Compound & System & Theory & Remark & Result \\
\hline
fluorinated m-HfO$_2$(001) with 7.6 bridging F/nm² & C atom (bonded to 2 C and N) of intact adsorbed aniline, surface coverage 0.95 nm⁻² & HSE06 ΔSCF on r2SCAN+rVV10 geometries & not checked against measurements; one of several forms of this termination; the surface is metastable, as it has a lower form & core-level C 1s binding-energy shift (relative to C bonded to N and 2 C in gaseous aniline) 0.05 eV \\
single Ni adatom on the Ir(110) surface & - & transition-state theory on RPBE with PBEsol's prefactor & the same calculation in r2SCAN+rVV10 missed its lab check on barriers & rate per path of hopping in the second easiest direction (25 °C) 1.5e-07 s⁻¹; rate per path of hopping in the second easiest direction (100 °C) 0.0011 s⁻¹; rate per path of hopping in the second easiest direction (250 °C) 25 s⁻¹; rate per path of hopping in the second easiest direction (400 °C) 6900 s⁻¹ \\